Ru (space group Fm-3m), stretched equally in all directions within (100), thickness unconstrained; DFT-r2SCAN (remark: run without spin, though a magnetic state lies lower at the highest stress; past the first instability in r2SCAN); mean in-plane true stress (at 13% biaxial strain) 31.8 GPa; mean in-plane true stress (at 14% biaxial strain) -9.78 GPa